First-principles data

Compound, Symmetry, System, Functional, Remark, Surface energy [J/m2], experiment
LiGaO2, Pna21, "(100) surface, 5.4 Å film", PBEsol, -, 1.0, -
MoPb2(0001), "P6_222, #180", thickness t = 15.1 Å, r2SCAN, -, 0.6, -
In2BrI(010), "Amm2, #38", thickness t = 9.3 Å, PBEsol, -, 0.2, -
rhombohedral lithium niobate(11-20), "R3c, #161", thickness t = 7.8 Å, LDA, doubtful: it includes the strain energy of another functional's geometry, 1.6, -
lutetium fluoride(0001), "P-3c1, #165", thickness t = 10.3 Å, optB88-vdW, doubtful: it includes the strain energy of another functional's geometry, 0.7, -
BeZnO2(110), "I-42d, #122", thickness t = 6.1 Å, PBEsol, doubtful: it includes the strain energy of another functional's geometry, 1.5, -
TiTaCN, R3m, "(11-20) surface, 9.2 Å film", PET-OMAD-S (machine-learned potential), -, 3.3, -
W2GeSi3(110), "P4mm, #99", thickness t = 6.9 Å, MACE-MPA-0 (machine-learned potential), -, 1.7, -
beta-brass (CuZn), Pm-3m, "(110) surface, 12.4 Å film", PBE, doubtful: it includes the strain energy of another functional's geometry, 1.4, -
manganese disulfide(001), "Pa-3, #205", thickness t = 5.4 Å, PBEsol, -, 1.0, -
Hg4ZnSe5, R3m, "(11-20) surface, 8.7 Å film", revTPSS, doubtful: it includes the strain energy of another functional's geometry, 0.1, -
LaSbTe(100), "P4/nmm, #129", thickness t = 6.6 Å, MACE-MPA-0 (machine-learned potential), -, 0.8, -
NiPdSi(110), "F-43m, #216", thickness t = 9.8 Å, PBEsol, doubtful: it includes the strain energy of another functional's geometry, 1.5, -
Cd3S2Se, Imm2, "(010) surface, 12.6 Å film", PET-OMAD-S (machine-learned potential), -, 0.4, -
TiAu4(110), "I4/m, #87", thickness t = 4.6 Å, SevenNet-0 (machine-learned potential), -, 0.7, -
aluminum(110), "Fm-3m, #225", thickness t = 5.6 Å, EAM (force field), -, 1.0, "Al (Fm-3m): mean surface energy = 1.14 J/m² (at 23-32% of melting temperature, possibly oxidized surface, void annealing)"